Computed values

- gas-phase reaction CH3CHNC(CH3)NC(CH2)CH3 → CH3CHNCNC(CH2)CH3 + CH3: a collision-limit estimate on CCSD(T)//PBE0-D3(BJ) with Lindemann falloff (remark: not checked against measurements) upper-limit log10 k (k in s⁻¹) at 300 °C with 100 Pa of N2 as bath gas -12.1
- germanium-doped Hf0.25Zr0.75O2 in the polar Pca2_1 phase, Ge on 3.12% of cation sites, stress-free, one quasi-random Zr24Hf7GeO64 cell, single domain, axis 1 the long one and 3 along the polarization as counted from fluorite: GGA-PBEsol (remark: not checked against measurements) piezoelectric coefficient d33 -2.4 pm/V, piezoelectric coefficient d31 -3.6 pm/V, piezoelectric coefficient d32 -2.6 pm/V, piezoelectric coefficient d15 -4.0 pm/V, piezoelectric coefficient d24 10.3 pm/V, d33,f (clamped film, along c) -4.27 pm/V
- Si2Cl6 adsorbed on bare bixbyite Y2O3(111), coverage 0.52 per nm², reacted: split into Si2Cl4 (on O) and 2 × Cl (on Y), 2 Si-Cl bonds opened: rev-vdW-DF2//r2SCAN+rVV10 (remark: not checked against measurements; other products may be lower) adsorption energy with surface reaction, referenced to the gas-phase molecule (exothermic negative) -6.65 eV
- amorphous Ga-Zn mixed oxide with a molar Ga-to-Zn ratio of 2:1, Ga atom (bonded to 4 O; 3.81 Å from the defect) at an O vacancy (charge +2; the missing O was bonded to 3 Ga; nearest metals Ga at 2.0 Å, Ga at 2.2 Å, Ga at 2.4 Å, Zn at 3.1 Å and Ga at 3.1 Å): r2SCAN meta-GGA (remark: such values missed their lab check; a learned potential made the glass) NQCC C_Q for Ga-71 -10.4 MHz, electric-field-gradient (EFG) asymmetry η 0.71
- transition state of the gas-phase protolysis Ru(C2H5)Cp(CO)2 + HI → Ru(C2H5)I(CO)2 + CpH, singlet path: ωB97X-D3(BJ) length of the forming H–C bond 1.26 angstrom, H–C Mayer bond order (forming bond) 0.54
- OH-terminated amorphous SiO2 (4.1 OH nm⁻²), reaction O-H* + EtI → O-C2H5* + HI (EtI = iodoethane), 1.45 nm² cell, gas at 10 Pa: transition-state theory on optB88-vdW//r2SCAN+rVV10 (remark: not checked against measurements; one patch of a glass that a learned potential made; the slab has a lower form) Arrhenius activation energy for product desorption into the gas phase at 250 °C 0.51 eV, base-10 logarithm of the product desorption rate constant in s⁻¹ at 250 °C 10.5
- gaseous IrCp(CO)(PF3), name: carbonyl(cyclopentadienyl)(trifluorophosphine)iridium: ωB97M-V without VV10//ωB97X-D3(BJ) (remark: not checked against measurements) mean static electronic polarisability 18.5 Å3
- first intermediate in the aqueous cleavage of the Si-H bond of SiH(SiH3)2-H (a cluster model of silicon) by OH⁻, 4 further explicit waters, etchant at 1 mol/L, associative path; at this point: adduct: ωB97M-V/SMD//B3LYP-D4 Si–H(leaving group) Wiberg bond index 0.73, q_IAO(central Si) 0.40 e, leaving-hydrogen IAO charge -0.29 e, Wiberg bond order of the new Si–O bond 0.35
- chlorine transfer from adsorbed Ta(NH2)Cl2 to the N-terminated ε-TaN(10-11) surface to form adsorbed Ta(NH2)Cl: rev-vdW-DF2 Ta-Cl bond length in the transition state (breaking bond) 3.04 angstrom, ν‡ (magnitude of the imaginary frequency, fixed slab) 79 1/cm, q_Bader(ads) at the TS 0.00 e, E_ZPE(TS) − E_ZPE(IS) -0.01 eV
- Al0.67Sc0.33N:O in the held-flat layered hexagonal structure, O on 12.5% of anion sites, compensating cation vacancies on 4.17% of cation sites, stress-free, one quasi-random Al30Sc16N42O6 cell: r2SCAN meta-GGA (remark: not checked against measurements) total energy relative to the wurtzite structure 92.2 meV per formula unit
- loss of one Cl atom from adsorbed AlBrCl2 to the surface, forming AlBrCl* and Cl*, on Al-terminated Al3Ta(110): rev-vdW-DF2 Al-Cl bond length in the transition state (breaking bond) 5.19 angstrom, ν‡ (magnitude of the imaginary frequency, fixed slab) 20 1/cm, q_Bader(ads) at the TS -1.23 e, E_ZPE(TS) − E_ZPE(IS) -0.01 eV
- the aqueous oxidation of the Ge-Si bond of Ge(SiH3)2(OH)-SiH3 (a cluster model of SiGe) by HO2⁻, 3 further explicit waters, etchant at 1 mol/L, multistep oxidation: B3LYP-D4/C-PCM (remark: this method missed its lab check; ωB97M-V's barriers for Ge and SiGe are far above those from measured etch rates) Gibbs free energy at 25 °C of the upper point relative to the lower point (points taken from the ωB97M-V barrier) 28.2 kJ mol⁻¹
- additional zinc atom in the amorphous ZrO2 matrix, charge 0, mean over cells' lowest sites: r2SCAN meta-GGA (remark: this method missed its lab check; a learned potential made the glass; charge or spin leaves the guest in some cells) shortest interatomic distance from Zn 2.12 angstrom
- the gas-phase dissociative ionization e⁻ + HfF4(thf) → HfF4 + THF⁺ + 2 e⁻, thf: tetrahydrofuran: ωB97M-V//ωB97X-D3(BJ) (remark: not checked against measurements) thermochemical reaction threshold ΔE(0 K) 10.29 eV
- Hf3Ni4Ge4 (hafnium nickel germanide) in No. 71, r2SCAN structure, axes a < b < c: LAK Sharvin conductance per unit area through the (111) plane 0.217 ×10¹⁵ S/m²
- adsorbed RuCl2(CO) on Ru(0001) with preadsorbed I at 4.9 atoms/nm², 1.02 nm² cell: r2SCAN+rVV10//rev-vdW-DF2 (remark: the same calculation in rev-vdW-DF2 missed its lab check on clean surfaces) formation energy referenced to solid Ru and gas-phase CH4, H2O, HCl and H2 0.08 eV